First-principles data

Formula; Space group; Case; Theory; Remark; Result
2H-MoSe2; P63/mmc, No. 194; substitutional Au impurity at the Mo site; r2SCAN+rVV10; this charge state isn't settled; "distance between Au and its nearest neighbor Se in the -2 charge state 2.46 Å; off-center displacement of Au (charge state -2) 0.61 Å"
rhombohedral Bi2Se3; R-3m; interstitial Au; HSE06; -; "distance between Au and its nearest neighbor Se in the +3 charge state 2.40 Å; distance between Au and its nearest neighbor Se in the +1 charge state 2.45 Å"